Task: estimate the DFT-PBEsol result for Hf0.5Zr0.5O2:Zn (Pca2₁, 3.12% cation-site substitution, 1.56% of O sites vacant for charge balance) ((001) film at +2% biaxial strain, one quasi-random Zr16Hf15ZnO63 cell, uniform polarization reversal with the polar and spacer layers swapping roles) (remark: the same calculation in r2SCAN+rVV10 missed its lab check; real films switch at far lower fields).
Answer: intrinsic coercive field from the path's steepest slope (forward) 24.3 MV/cm and intrinsic coercive field from the path's steepest slope (backward) 21.8 MV/cm

Task: estimate the r2SCAN+rVV10 result for Be/Hf co-substituted wurtzite AlN with cation-site fractions of 25% Be and 25% Hf (stress-free, one quasi-random Al24Be12Hf12N48 cell, uniform polarization reversal through the layered hexagonal structure) (remark: this method missed its lab check; real films switch at far lower fields).
Answer: intrinsic coercive field from the path's steepest slope (forward) 16.5 MV/cm and intrinsic coercive field from the path's steepest slope (backward) 14.3 MV/cm

Task: estimate the DFT-r2SCAN result for wurtzite AlN alloyed with Y at 8.33% of the cation sites ((0001) film at +3% biaxial strain, one quasi-random Al44Y4N48 cell, uniform polarization reversal through the layered hexagonal structure) (remark: the same calculation in r2SCAN+rVV10 missed its lab check; real films switch at far lower fields).
Answer: intrinsic coercive field from the path's steepest slope (forward) 23.2 MV/cm and intrinsic coercive field from the path's steepest slope (backward) 23.1 MV/cm

Q: What does r2SCAN+rVV10 give for Pca2₁ Hf0.5Zr0.5O2 with La on 6.25% and W on 3.12% of the cation sites (stress-free, one quasi-random Zr15Hf14La2WO64 cell, uniform polarization reversal with the polar and spacer layers swapping roles) (remark: this method missed its lab check; real films switch at far lower fields)?
A: The intrinsic coercive field from the path's steepest slope (forward) is 8.6 MV/cm and the intrinsic coercive field from the path's steepest slope (backward) is 9.1 MV/cm.

Task: estimate the DFT (LDA) result for column-ordered wurtzite AlN with dopants occupying complete c-axis columns (Mg on 25% and Zr on 25% of all cation sites) (stress-free, Al24Mg12Zr12N48 cell, uniform polarization reversal through the layered hexagonal structure) (remark: the same calculation in r2SCAN+rVV10 missed its lab check; real films switch at far lower fields).
Answer: intrinsic coercive field from the path's steepest slope (forward) 7.2 MV/cm and intrinsic coercive field from the path's steepest slope (backward) 7.3 MV/cm

Q: What does DFT-PBEsol give for HfO2:Nd (Pca2₁, 6.25% cation-site substitution, 1.56% of O sites vacant for charge balance) ((111) film at -2% biaxial strain, one quasi-random Hf30Nd2O63 cell, uniform polarization reversal with oxygen crossing the cation planes, through Pbcm) (remark: the same calculation in r2SCAN+rVV10 missed its lab check; real films switch at far lower fields)?
A: The intrinsic coercive field from the path's steepest slope (forward) is 15.4 MV/cm and the intrinsic coercive field from the path's steepest slope (backward) is 16.7 MV/cm.

Task: estimate the DFT (LDA) result for ZrO2:Ga (Pca2₁, 6.25% cation-site substitution, 1.56% of O sites vacant for charge balance) ((001) film at 0% biaxial strain, one quasi-random Zr30Ga2O63 cell, uniform polarization reversal with oxygen crossing the cation planes, through Pbcm) (remark: the same calculation in r2SCAN+rVV10 missed its lab check; real films switch at far lower fields).
Answer: intrinsic coercive field from the path's steepest slope (forward) 15.7 MV/cm and intrinsic coercive field from the path's steepest slope (backward) 13.5 MV/cm

Task: estimate the DFT-r2SCAN result for Pca2₁ Hf0.5Zr0.5O2 with Sr on 6.25% and W on 6.25% of the cation sites (stress-free, one quasi-random Hf14Zr14Sr2W2O64 cell, uniform polarization reversal with oxygen crossing the cation planes, through Pbcm) (remark: the same calculation in r2SCAN+rVV10 missed its lab check; real films switch at far lower fields).
Answer: intrinsic coercive field from the path's steepest slope (forward) 17.1 MV/cm and intrinsic coercive field from the path's steepest slope (backward) 16.0 MV/cm

Task: estimate the r2SCAN+rVV10 result for Mg/Ge co-substituted wurtzite AlN with cation-site fractions of 8.33% Mg and 8.33% Ge (stress-free, one quasi-random Al40Mg4Ge4N48 cell, uniform polarization reversal through the layered hexagonal structure) (remark: this method missed its lab check; real films switch at far lower fields).
Answer: intrinsic coercive field from the path's steepest slope (forward) 31.1 MV/cm and intrinsic coercive field from the path's steepest slope (backward) 30.8 MV/cm

Task: estimate the r2SCAN+rVV10 result for HfO2:Tb (Pca2₁, 12.5% cation-site substitution, 3.12% of O sites vacant for charge balance) (stress-free, one quasi-random Hf28Tb4O62 cell, uniform polarization reversal through the tetragonal structure) (remark: this method missed its lab check; real films switch at far lower fields).
Answer: intrinsic coercive field from the path's steepest slope (forward) 9.7 MV/cm and intrinsic coercive field from the path's steepest slope (backward) 2.2 MV/cm

Task: estimate the DFT-r2SCAN result for wurtzite AlN with Mg on 25% of the cation sites and Hf on 25% of the cation sites, with the dopants confined to every second basal plane (stress-free, Al24Mg12Hf12N48 cell, uniform polarization reversal through the layered hexagonal structure) (remark: the same calculation in r2SCAN+rVV10 missed its lab check; real films switch at far lower fields).
Answer: intrinsic coercive field from the path's steepest slope (forward) 11.3 MV/cm and intrinsic coercive field from the path's steepest slope (backward) 11.3 MV/cm

Q: What does DFT (LDA) give for the polar Pca2₁ phase of ZrO2 with 6.25 cat.% Sn ((001) film at -2% biaxial strain, one quasi-random Zr30Sn2O64 cell, uniform polarization reversal with the polar and spacer layers swapping roles) (remark: the same calculation in r2SCAN+rVV10 missed its lab check; real films switch at far lower fields)?
A: The intrinsic coercive field from the path's steepest slope (forward) is 10.9 MV/cm and the intrinsic coercive field from the path's steepest slope (backward) is 10.8 MV/cm.